Q: What does r2SCAN give for RhSbSe (space group P213)?
A: The field gradient Vzz (Rh) is -3.87 ×10²¹ V/m², the field gradient's asymmetry (Rh) is 0.00, the field gradient Vzz (Sb) is 37.3 ×10²¹ V/m², the field gradient's asymmetry (Sb) is 0.00, the quadrupole coupling size (Sb) is 490 MHz and the highest NQR line (Sb) is 147 MHz.